We ran RPBE ΔSCF on r2SCAN+rVV10 geometries on a surface Co atom (bonded to 9 Co, and to Cl and Si of the adsorbate; 0.1 Å above the adsorbate-free surface's top heavy atom; one of 2 alike) beside the adsorbed product of the step SiCl4 → SiCl3* + Cl* on bare Co(0001) (coverage 1.19 per nm²) (remark: its lab check passed, but had no case like this; the product may have lower forms; about the mean of a spin-split line) and found that its Co 2p3/2 binding energy shift relative to the substrate peak is -0.18 eV.